DFT results

Q: What does phonons at Γ and the response to a field (r2SCAN) give for KBaBiUO₇ (Ama2)?
A: The AMSET input static dielectric constant ε_0 is 16.2 and the effective PO phonon energy ħω_PO is 52 meV.

Task: estimate the phonons at Γ and the response to a field (r2SCAN+rVV10) result for MgCd4Se5 (I-4).
Answer: AMSET input static dielectric constant ε_0 9.0 and effective PO phonon energy ħω_PO 26 meV

Q: What does phonons at Γ and the response to a field (r2SCAN) give for CsInSb2As2 (C2) (temperature: 600, bands: hse06, carriers: electrons, doping: 19)?
A: The AMSET input static dielectric constant ε_0 is 11.2 and the effective PO phonon energy ħω_PO is 11 meV.

Q: What does phonons at Γ and the response to a field (r2SCAN+D4) give for Y₂GeI₂ (R3̄m) (temperature: 900, bands: hse06, carriers: electrons, doping: 19)?
A: The AMSET input static dielectric constant ε_0 is 18.4 and the effective PO phonon energy ħω_PO is 24 meV.

Q: What does phonons at Γ and the response to a field (r2SCAN+rVV10) give for KSb₂Se₄ (P1̄)?
A: The AMSET input static dielectric constant ε_0 is 22.9 and the effective PO phonon energy ħω_PO is 18 meV.

Task: estimate the phonons at Γ and the response to a field (r2SCAN) result for ordered W₀.₅Mo₀.₅O₃ (R3) (temperature: 900, bands: hse06, carriers: electrons, doping: 19).
Answer: AMSET input static dielectric constant ε_0 18.4 and effective PO phonon energy ħω_PO 78 meV

Q: What does phonons at Γ and the response to a field (r2SCAN) give for Zn2SnSiAs4 (I-4)?
A: The AMSET input static dielectric constant ε_0 is 14.1 and the effective PO phonon energy ħω_PO is 30 meV.

Task: estimate the phonons at Γ and the response to a field (r2SCAN+rVV10) result for ordered Mg₀.₅Cd₀.₅Sb₂ (F222) (temperature: 600, bands: hse06, carriers: holes, doping: 19).
Answer: AMSET input static dielectric constant ε_0 20.3 and effective PO phonon energy ħω_PO 13 meV